Calculated properties

## Pb4Ga4GeS12 in P-421c, +2.4% biaxial strain in the (001) plane
HSE06 results
calculated E_gap: 3.29 eV
observed: unstrained Pb4Ga4GeS12 (tetragonal, P-421c): band gap 2.35 eV (approximate)

## Ta2W3Ga in Cmmm
PET-OMAD-S (machine-learned potential) results
cell volume per atom: 16.0 Å^3/atom

## HfRuI6 in P-31m
rev-vdW-DF2 results
ΔHf: -0.89 eV per atom

## wolframite-type GaTaO4 in P2/c, -1% biaxial strain in the (010) plane
AM05 results
calculated lowest direct bandgap: 3.663 eV

## BaCa2CuSi2O8 in P-3m1
MACE-MPA-0 (machine-learned potential) results
cell volume per atom: 12.9 Å^3/atom

## LiZn2AlSe4 in I-4
HSE06 results
ΔHf: -1.05 eV per atom

## Ca4Bi2O in I4/mmm, +1.5% uniaxial strain along [100], other dimensions held
HSE06 results
calculated lowest direct bandgap: 1.763 eV
hole effective mass mh* harmonically averaged over directions: 0.221 m0
E(ε) − E(0): 1.583 meV per atom
axial stress under uniaxial loading (tensile positive): 1.399 GPa

## SbGaNAs in Pmm2
r2SCAN results
ΔHf: 0.21 eV per atom